Computed values

Formula & Symmetry & System & Functional & Remark & Energy of formation [eV per atom] & measured \\
\hline
hexagonal titanium diboride & - & - & PBEsol & - & -1.12 & formation enthalpy = -70 kcal/mol (hexagonal) \\
barium magnesium zinc nitride Ba$_2$MgZnN & P4/mmm, #123 & - & PBEsol & - & -0.29 & - \\
monoclinic Zr2TeSeS2 & P2/m & 2:2 superlattice & r2SCAN+D3(BJ) & - & -1.57 & - \\
MgIrRuCoC & Pmm2, #25 & 2 + 2 superlattice & r²SCAN & - & -0.03 & - \\
LaCuAuGa2 & I-4m2 & - & BLYP & doubtful: it includes the strain energy of another functional's geometry & -0.46 & - \\
intermetallic Au$_4$AgIn & Cmmm, #65 & - & r²SCAN & - & -0.11 & - \\
intermetallic La$_2$Ni$_4$InPb & P2/m, #10 & 2 + 2 superlattice & r²SCAN & - & -0.41 & - \\
K2TiCl5 & P4/mmm & - & rMS-RPBEl & doubtful: it includes the strain energy of another functional's geometry & -1.74 & - \\
hafnium zirconium titanium nitride HfZrTiN & Cm, #8 & 1 + 1 superlattice & SevenNet-0 (machine-learned potential) & - & -0.98 & - \\
intermetallic Ta$_2$Cr$_3$Co & R-3m, #166 & - & PBEsol & - & -0.13 & - \\
intermetallic MoMnCoGa & F-43m, #216 & - & RPA@PBEsol & doubtful: it includes the strain energy of another functional's geometry & -0.05 & - \\
Ca2Ag3Ga & R-3m & - & LDA & doubtful: it includes the strain energy of another functional's geometry & -0.35 & - \\
oP10-chromium tetraboride & - & - & r²SCAN & - & -0.26 & - \\
SiGeSe2S2 & P1 & 1 + 1 superlattice & r2SCAN+D3(BJ) & - & -0.52 & - \\
InAl$_2$PSb$_2$ & Imm2, #44 & - & HSE06 & doubtful: it includes the strain energy of another functional's geometry & -0.35 & - \\
barium lanthanum lutetium oxide BaLaLuO$_2$ & Pmmn, #59 & 2 + 2 superlattice & SevenNet-0 (machine-learned potential) & - & -2.33 & - \\